Simulation summary

DFT-PBEsol gives Au3InBi (P2/m) (-3% biaxial strain in the (001) plane, other dimensions held) a calculated band gap of 0.0 eV. DFT-r2SCAN gives ZnCr2O4 (Fd-3m) (remark: not the ground state) a calculated band gap of 2.1 eV.